DFT results

| Formula | Symmetry | Case | Theory | Remark | Result |
|---|---|---|---|---|---|
| dissociation of adsorbed SiH₃N(CH₃)₂ into adsorbed SiH₂N(CH₃)₂ and adsorbed H on Si-terminated MnP-type RhSi(011) (axes b < a < c) precovered with 12.6 Si atoms/nm² | - | surface cell area 1.58 nm² | harmonic transition-state theory on optB88-vdW//rev-vdW-DF2 | the same calculation in rev-vdW-DF2 missed its lab check on clean surfaces' barriers; the search may have missed a lower arrangement of the layer; may be too fast, as any rise to the separated fragments isn't counted | log10 of the forward rate constant in s⁻¹ at 200 °C 7.9; log10 of the forward rate constant in s⁻¹ at 300 °C 8.6; log10 of the forward rate constant in s⁻¹ at 400 °C 9.1; base-10 logarithm of the reactive sticking coefficient at 300 °C -2.4 |
| amorphous indium zinc oxide with an atomic In:Zn ratio of 1:3 | - | O atom (bonded to 1 In and 2 Zn; 2.97 Å from the defect) at interstitial H (charge -1; as H on metal; nearest metals Zn at 1.6 Å, Zn at 1.7 Å, Zn at 2.8 Å, Zn at 3.1 Å and Zn at 3.2 Å) | LAK on r²SCAN geometries | such values missed their lab check; a learned potential made the glass; usually not the lowest form at this charge; includes a lasting rearrangement of the glass | oxygen-17 quadrupolar coupling C_Q 3.88 MHz |
| Al₃GaP₄ | P-43m, No. 215 | sodium at an interstitial site, ordered alloy, chemical potentials referenced to the elemental phases | r²SCAN with HSE06 band edges | a lower state may be missing; not checked against measurements | formation energy with the Fermi level at midgap 1.05 eV; ground-state defect charge for EF − EV = Eg/2 1 e |
| aqueous conversion of [MoO(C5H7O2)(OH)2(H2O)] (distorted octahedral, doublet, ligand bound by 2 carbonyl O) to [MoO(C5H7O2)(OH)2] (square pyramidal, doublet, ligand bound by 2 carbonyl O) | - | balanced by liquid water; ligand, in any protonation state: acetylacetonate | r²SCAN-D4/SMD//B3LYP-D4 with no outer waters | not checked against measurements | standard Gibbs free energy change at 25 °C -3.4 kJ/mol |
| h-BN | P63/mmc | Al on B's site, at the measured lattice, charge -1, spin 1/2, about Cs symmetry, nucleus: N with 3 B at 1.44 to 1.50 Å, 1.5 Å from the atom with the most spin | r²SCAN on HSE06 geometries | this charge is never the stable one; in a test radical the isotropic part was over 25% off the all-electron value | a_iso(¹⁴N) 29.4 MHz; ¹⁴N anisotropic hyperfine constant b (A∥ = a + 2b) 4.10 MHz |
| interstitial hydrogen close to the interface between Al₂O₃ and In₀.₅Ga₀.₅As(110) | - | 8.0 Å into the In0.5Ga0.5As from interface 2, the lower (110) face of In0.5Ga0.5As against Al2O3, bonded to 1 As at charge +1, bonded to 1 Ga at charge -1 | HISS | one site in one model; a metastable level in HSE06; the same calculation in HSE06 missed its lab check | trap energy ET − EV for the 0/-1 transition, with respect to the In₀.₅Ga₀.₅As valence band 0.57 eV |
| the reaction Ti(CH3)Cl3* + SiI3* → Ti(CH3)Cl2* + SiClI3* on Si/Ti-terminated Ti5Si3(0001) | - | - | harmonic transition-state theory on RPBE//rev-vdW-DF2 | the program warned about an electronic state; only an estimate, as no saddle converged | log10(kf/s⁻¹) at 200 °C, per site at unit coverages -8.2; log10(kf/s⁻¹) at 300 °C, per site at unit coverages -4.5; log10(kf/s⁻¹) at 400 °C, per site at unit coverages -2.0 |
| aqueous-phase reaction In(OH)₂(H₂O)-OIn(OH)₂(H₂O) + H2C2O4 breaking the In-O bond (cluster model of In₂O₃) | - | extra explicit waters: 3, etchant: 1 M, path: new group binds to the metal first | ωB97M-V/C-PCM//B3LYP-D4 | this method missed its lab check; the metal has fewer neighbors than in many solids, so may react far more easily than its film; the metal may hold too few waters; ωB97M-V's barriers on metals are below measured ones; forms with a further bridge, which can be much lower, were left out | ΔG‡ at 25 °C (maximum rise in G from the reactants or any prior minimum) 56.2 kJ/mol; log10 of the Eyring rate constant per bond (s⁻¹) at 25 °C and 1 M etchant 2.9 |
| ZrHfO₄ | Pc, No. 7 | sulfur substituting for oxygen, O site, 2 Hf + 2 Zr neighbours at a mean 2.19 Å, net moment 1 μB at charge +5 and 0 μB at charge +4, metastable form at charge +4 | DD-r²SCAN | it has rearranged away from the named sites; one charge is never the lowest (negative U); an unsure charge correction; a lower structure may be missing | configuration coordinate displacement ΔQ for the +5/+4 transition 6.86 amu^½ Å; maximum ionic displacement between the +5 and +4 charge states 0.90 angstrom |
| the aqueous cleavage of the B-O bond of B(OH)2-OSi(OH)3 (a cluster model of borosilicate glass) by HF | - | 2 further explicit waters, etchant at 1 mol/L, associative path | r²SCAN-D4/SMD//B3LYP-D4 | this method missed its lab check | reactant-complex free energy at 25 °C, referenced to the free reactants 11.3 kJ/mol; ΔG at 25 °C from the separated reactants to the first transition state (B–F bond formation with hydrogen transfer) 46.9 kJ/mol; Gibbs energy change from the separated reactants to the first intermediate (adduct) at 25 °C 16.9 kJ/mol; ΔG(IM2) relative to isolated reactants (adduct, T = 25 °C) 28.7 kJ/mol; TS3 free energy vs. free reactants (B-O bond rupture, 25 °C) 38.3 kJ/mol; product-complex free energy at 25 °C, referenced to the free reactants 8.0 kJ/mol |
| MgO(111) with a bridging OH density of 13.1 nm⁻² | - | band of the rock of CH3 bonded to N (the highest in wavenumber of 3 such; 3 modes per cell) at the reacting site after the step O-H* + Hf(NMe2)4 → O-Hf(NMe2)3* + HNMe2, cell area 0.9 nm² | rev-vdW-DF2 | not checked against measurements; the product may have lower forms | IR intensity per cell from the dynamic dipole normal to the surface 13 km/mol |
| rutile-type TiO₂ with 1 Y and 1 P substituted on the Ti sublattice per 16-formula-unit cell | - | lowest in energy of the arrangements tried, relaxed to σij = 0, P1 space group, indexed on the ideal rutile cell with a ≤ b | PBEsol on r²SCAN+rVV10 geometries | not checked against measurements; the rutile cell can't hold a distortion that may lower it | average phosphorus Born charge along a 4.34 e; mean Born charge of phosphorus in the b direction 3.99 e; mean P Born charge Z* parallel to the c axis 4.26 e; average oxygen Born charge along a -2.72 e; mean Born charge of oxygen in the b direction -2.75 e; mean O Born charge Z* parallel to the c axis -3.36 e |
| gas-phase dissociation SeMe(NiPr2)⁻ (in loosely held pieces) → Se(NiPr2)⁻ + CH3 | - | - | ωB97M-V//ωB97X-D3(BJ) | not checked against measurements | dissociation energy D_0 1.02 eV |
| (001) facet of monoclinic ZrO₂ hydroxylated to 7.5 bridging OH sites per nm² | - | band of the bend of OH bonded to two Zr (the 2nd highest in wavenumber of 3 such; 3 modes per cell) at the reacting site before the step O-H* + MoO2Cl2 → O-MoO2Cl* + HCl, cell area 1.1 nm² | r²SCAN+rVV10 | not checked against measurements | IR intensity per cell from the dynamic dipole normal to the surface 40 km/mol |
| diamond cubic Si | Fd-3m, No. 227 | oxygen-platinum pair (Oᵢ–Pt_{Si}), total magnetic moment 0 μB for q = 0 and 1 μB for q = -1 | r2SCAN | this method missed its lab check | E(0/-) - E_VBM 0.71 eV; E_CBM - E(0/-) 0.06 eV |
| α-cristobalite SiO2(101) with 4.9 single silanols per nm² | - | loss peak (mostly the O-H stretch of OH bonded to Zr; the higher in wavenumber of 2 such) in the infrared difference spectrum (after less before, reacting groups only, field normal to the surface, 20 cm-1 line width) of the step Zr-O-H* + Hf(NMe2)4 → Zr-O-Hf(NMe2)3* + HNMe2 (earlier: ZrCl4 binds at O-H and loses Cl as HCl, then H2O replaces the grafted group's Cl with OH, releasing HCl (three times)), 1.6 nm² cell | r²SCAN+rVV10 | not checked against measurements; the product may have lower forms | integrated IR intensity of a single line as high as the loss peak, per cell 120 km/mol |
| bare α-Al2O3(0001) | - | C atom (bonded to 2 H and 2 F) of intact adsorbed CH2F2, coverage 0.73 per nm² | r²SCAN ΔSCF on r²SCAN+rVV10 geometries | its lab check passed, but had no case like this; less sure, as electrons probably drifted into a level that the hole pulls down | C 1s binding energy (referenced to the vacuum level of the adsorbate-free surface, calibrated to one measured line) 295.59 eV |
| MgZnO₂:Ce (space group Pmc2₁) with Ce substituting 12.5% of Mg, [Ce_Mg] = 2.6×10²¹ cm⁻³ | - | neutral dopants arranged periodically in an ordered alloy, fixed undoped r2SCAN cell, without spin-orbit interaction | r2SCAN | not checked against measurements | EF relative to the CB edge (undoped host, rigid bands, equal number of added electrons) 1.563 eV; Fermi-level density of states N(EF) for the same number of electrons in rigid host bands 3.4e+21 per eV per cm³ |
| rutile SnO₂ | P4₂/mnm, No. 136 | vacancy-antimony pair (v_{Sn}–Sb_{Sn}), most stable geometry for each charge state | HSE06 | not checked against measurements | E(2-/3-) - E_VBM 2.12 eV; linear pressure coefficient of ε(-2/-3) − E_VBM 8 meV/GPa; pressure coefficient of the depth of the (-2/-3) charge transition level below the conduction band edge 47 meV/GPa |
| c-BAs | - | copper substituting for boron, total magnetic moment 2 μB for q = 0 and 1 μB for q = -1 | DD-r²SCAN | the spin is unsure; such values missed their lab check | structural relaxation energy of the q = 0 state from the atomic positions of the q = -1 state 0.08 eV; Huang–Rhys factor in charge state 0, starting from the geometry of charge state -1 3.7; effective phonon energy ħΩ in charge state 0, along the 0/-1 configuration coordinate 23 meV; structural relaxation energy of the q = -1 state from the atomic positions of the q = 0 state 0.09 eV; Huang–Rhys factor in charge state -1, starting from the geometry of charge state 0 4.0; effective phonon energy ħΩ in charge state -1, along the 0/-1 configuration coordinate 24 meV |
| Cl dopant at the O site of amorphous In-Ga-O with cation ratio In:Ga = 2:1 | - | - | r2SCAN | a learned potential made the glass; not checked against measurements; a lower hop is often missed; one hop doesn't show how mobile it is | site-to-site standard deviation of the lowest single-hop migration barrier of Cl in charge state +1 0.66 eV |
| gas-phase dissociation Y(OH)(OiPr)2 → Y(OH)(OiPr) + OiPr | - | - | ωB97M-V//ωB97X-D3(BJ) | not checked against measurements | bond strength (BDE, 0 K) 4.86 eV |
| step SiH₃Cl* → SiH₃* + Cl* on F-precovered CsCl-type RuSi(110) (Ru/Si termination, 12.3 F nm⁻²) | - | surface cell area 0.97 nm² | r²SCAN+rVV10//rev-vdW-DF2 | the same calculation in rev-vdW-DF2 missed its lab check on clean surfaces' barriers; the layer has a lower arrangement that the search missed; the barrier may be far too high, as the path may not begin at the reactant's lowest pose; the surface itself rearranges; counts from the reactant's rearranged layer; the top may be too high, as its layer is in a higher form than the reactant's; may include a further rebuilding of the surface; only an estimate, as no saddle converged | energy of the activated complex relative to the reactant in the gas phase 1.01 eV |
| IrSi | Pnma, No. 62 | Zn dissolved, element-rich limits at μi = μi(pure element) or where a vacancy formation energy reaches zero, other compounds neglected | RPBE on r²SCAN geometries | the same calculation in r2SCAN missed its lab check | equilibrium activation energy for diffusion by the Si vacancy mechanism, relative to its most stable site (Ir-rich limit) 2.62 eV; Q (V_Si mechanism, equilibrium, Si-rich, from the most stable site) 5.98 eV |
| aqueous [WOF₃(OH)(H₂O)]/[WOF₃(H₂O)₂] couple, [WOF₃(OH)(H₂O)] + H⁺ + e⁻ ⇌ [WOF₃(H₂O)₂] | - | - | ωB97M-V/SMD//B3LYP-D4 with 12 explicit outer waters | the method's mean absolute error on like measurements is 0.19 V | E°_red (vs. SHE) -0.22 V |
| Ru | P63/mmc | randomly placed Zn atoms on Ru sites, 12.0 per 100 lattice sites, atoms at rest, averaged over directions | LDA + Kubo-Greenwood on PBEsol geometries | - | residual resistivity ρ0 64.1 μΩ-cm; specific residual resistivity of the defects ρ0/c 5.4 μΩ cm per % of sites |
| a-CaMgSi₂O₆ | - | one triplet O2 molecule | PBE0-D3(BJ) on r²SCAN+rVV10 geometries | not checked against measurements; a learned potential made the glass; the search can miss sites where the gas takes an electron or reacts; in some cells a lower path may be missing, or what the saddle joins is unconfirmed, or one of the path's saddles is unconfirmed, so the barrier may be too low, or the top is approximate, as no saddle converged | overall permeation barrier along the optimal minimum-energy path (MEP) through the glass, referenced to the isolated gas species (5-cell median) 1.87 eV; migration barrier from the lowest-energy site to the highest saddle point on the most favorable path through the glass, median across 5 simulation cells 1.71 eV |
| ceria (CeO₂) | - | scandium substituting for cerium, total magnetic moment 1 μB for q = 0 and 0 μB for q = -1 | r2SCAN | from an extrapolated curve; such values missed their lab check | structural relaxation energy of the q = 0 state from the atomic positions of the q = -1 state 0.68 eV; Huang–Rhys factor in charge state 0, starting from the geometry of charge state -1 21 |
| a-In–Ga–Zn–O with cation ratio In:Ga:Zn = 1:3:2 | - | H atom (of a hydroxyl; nearest O at 0.968 and 2.25 Å; its O has Ga at 1.88 Å (which has 5 O), In at 2.59 Å (6 O)) at interstitial H (charge +1; as a hydroxyl; nearest metals Ga at 2.4 Å, Zn at 2.6 Å, In at 3.0 Å, Ga at 3.1 Å and Zn at 3.3 Å) | r2SCAN | such values missed their lab check, which had only other elements; a learned potential made the glass | ²H NMR quadrupolar coupling parameter C_Q 0.294 MHz; EFG tensor asymmetry 0.09 |
| amorphous indium zinc oxide with an atomic In:Zn ratio of 5:1 | - | H atom (of a hydroxyl; nearest O at 1.020 and 1.59 Å; its O has In at 2.26 Å (which has 5 O), In at 2.26 Å (6 O), In at 2.30 Å (5 O)) at interstitial H (charge +1; as a hydroxyl; nearest metals In at 2.6 Å, In at 2.6 Å, In at 2.6 Å, In at 2.8 Å and Zn at 2.8 Å) | r2SCAN | such values missed their lab check, which had only other elements; a learned potential made the glass; includes a lasting rearrangement of the glass | ²H NMR quadrupolar coupling parameter C_Q 0.149 MHz; EFG tensor asymmetry 0.06 |
| excess Cd atom in non-crystalline Si₃N₄ | - | for q = +1, averaged over cells with only the lowest-energy site of each counted | r2SCAN | this method missed its lab check; a learned potential made the glass; the guest binds to a flaw of the glass in some cells; charge or spin leaves the guest in some cells | shortest Cd–X distance (X = any atom) 2.22 angstrom |
| transition state of the gas-phase oxygen transfer Rh(acac) + N2O → RhO(acac) + N2 | - | triplet path; acac: acetylacetonate | ωB97X-D3(BJ) | - | imag. freq. (abs. value) 450 cm-1; rhodium–nitrogen interatomic distance (shorter additional reactant–reactant bond) 2.31 angstrom; Mayer BO (Rh-N, shorter additional reactant–reactant bond) 0.29; length of the longer additional bond between the reactants (Rh-N) 3.24 angstrom; Rh-N Mayer bond index for the longer of the additional bonds between the reactant fragments 0.15; Hirshfeld group charge Q of the atoms originating from the first reactant 0.09 e |